Computed values

NH<sub>2</sub>* → NH* + H* on Mo(110) at a NH precoverage of 12.5 nm⁻², 1.12 nm² cell / r2SCAN+rVV10//rev-vdW-DF2 (remark: not checked against measurements; the layer rearranges into a higher form than its reference, and a lower one may exist) / reaction energy (each species adsorbed separately): -0.37 eV
surface reaction CH<sub>3</sub>CNHCH<sub>2</sub>_ads → CH<sub>3</sub>CNHCH_ads + H_ads on single-crystal Ru(0001) / RPBE//rev-vdW-DF2 (remark: not checked against measurements) / reaction energy (each species adsorbed separately): -0.37 eV
amorphous SiO<sub>2</sub> with 4.1 OH/nm², reaction O-H* + MoCl5 → O-MoCl4* + HCl at a full inhibitor layer of butanoic acid (bound by nPrCOOH + OH* → C4H7O2* + H2O; 3.4 per nm²), 1.45 nm² cell / rev-vdW-DF2//r2SCAN+rVV10 (remark: not checked against measurements; one patch of a glass that a learned potential made; the separated products may be too high; the slab has a lower form) / reaction energy (from the separated reactants to the separated products): 1.47 eV
the reaction CF3C(O)2CHC(O)O* → CF3C(O)2CHCO* + O* on Cu(111) / RPBE//rev-vdW-DF2 (remark: not checked against measurements) / reaction energy (each species adsorbed separately): 0.11 eV
a-Si<sub>3</sub>N<sub>4</sub> with 4.3 NH<sub>2</sub>/nm² and 4.3 NH/nm², reaction N-H* + SiH2I2 → N-SiH2I* + HI, 1.16 nm² cell / HSE06-D3(BJ)//r2SCAN+rVV10 (remark: not checked against measurements; its edge-sharing tetrahedra may be unusually reactive; one patch of a glass that a learned potential made; the slab has a lower form) / reaction energy (from the separated reactants to the separated products): -0.43 eV
Rh(CH<sub>2</sub>CHCHCH<sub>2</sub>) + O → Rh(CH<sub>2</sub>CHCHCH) + OH reaction with all species adsorbed on Rh(111) / RPBE//rev-vdW-DF2 (remark: this method puts whole depositions too far uphill) / reaction energy (each species adsorbed separately): 0.40 eV
bond scission in SiH<sub>3</sub>Cl* giving SiH<sub>2</sub>Cl* + H* on Si-terminated tetragonal MoSi<sub>2</sub>(112) after adsorption of an additional 16.9 Si atoms nm⁻², 1.24 nm² cell / optB88-vdW//rev-vdW-DF2 (remark: not checked against measurements; the surface itself rearranges; the layer rearranges into a lower form than its reference; the layer has a lower arrangement that the search missed) / reaction energy (each species adsorbed separately): -1.30 eV
the reaction CH3CH* → CH3* + CH* on Si-terminated NiSi2(111) / RPBE//rev-vdW-DF2 (remark: not checked against measurements) / reaction energy (each species adsorbed separately): -0.12 eV
the reaction CH2NH2* → CHNH2* + H* on Al-terminated γ-TiAl(110) / optB88-vdW//rev-vdW-DF2 (remark: not checked against measurements) / reaction energy (each species adsorbed separately): -0.06 eV
amorphous HfO<sub>2</sub> with 6.7 OH/nm², reaction HfCl4 → HfCl3* + Cl* at a full inhibitor layer of butylphosphonic acid (bound by BuPO3H2 + OH* → PC4H10O3* + H2O; 3.3 per nm²), 1.19 nm² cell / ωB97M-V//r2SCAN+rVV10 (remark: not checked against measurements; one patch of a glass that a learned potential made) / reaction energy (from the separated reactants to the adsorbed products): -1.53 eV
the reaction cyclo[C(C)CCHCHCH]* → CCHCHCHCC* on Al/Ni-terminated NiAl(110) / rev-vdW-DF2 (remark: not checked against measurements) / reaction energy (each species adsorbed separately): 0.14 eV
CH<sub>3</sub>NHCCH<sub>2</sub>* → CH<sub>2</sub>CNHCH<sub>2</sub>* + H* on Co/Si-terminated CoSi(100) / optB88-vdW//rev-vdW-DF2 (remark: not checked against measurements) / reaction energy (each species adsorbed separately): 0.42 eV